DFT results

| Crystal | Symmetry | Theory | Remark | Result |
|---|---|---|---|---|
| monoclinic CdZr₄N₆ (111̄) | C2/m, no. 12 | DFT (PBEsol) | - | surface energy per unit area 1.2 J/m² |
| hexagonal Ca₆PdSi₂ | P6̄2m, no. 189 | r2SCAN+rVV10 | the magnetic order is undecided | magnetic moment 0.0 μ_B/atom |
| hexagonal Zr₂AsP | P6₃/mmc, no. 194 | DFT (PBEsol) | - | ρ(300 K) for 8 nm × 8 nm wire 49.1 μΩ·cm |
| monoclinic Cs₃Ag₂ | C2/m, no. 12 | DFT (PBEsol) | - | ΔH_f 0.1 eV/atom |